Simulation summary

Compound; System; Functional; ρ [g/cm³]; Mean NN distance [Å]; Shortest center-to-vertex distance in the Pt coordination polyhedron [Å]; Longest Pt bond length in the first coordination shell [Å]; Strain along the (110) plane normal [%]
Cu3Au-type CrPt3; biaxial ε_∥ = +0.75%, (110) plane; r²SCAN; 17.74; 2.738; 2.738; 2.776; -0.638